| compound | case | functional | remark | zero-point vibrational energy correction to the activation barrier [eV] | zero-point correction to the reaction energy to the separated products [eV] |
|---|---|---|---|---|---|
| SiO2 (amorphous, OH coverage 4.1 nm⁻²) | reaction O-H* + O-Ge(OH)3* → (O)2Ge(OH)2* + H2O (condensation; following O-H* + GeCl4 → O-GeCl3* + HCl and then O-GeCl3* + H2O → O-GeCl2(OH)* + HCl and then O-GeCl2(OH)* + H2O → O-GeCl(OH)2* + HCl and then O-GeCl(OH)2* + H2O → O-Ge(OH)3* + HCl; the grafted Ge is bonded to one O of the surface), simulation box cross-sectional area: 1.45 nm2 | r²SCAN+rVV10 | one patch of a glass that a learned potential made | -0.05 | -0.08 |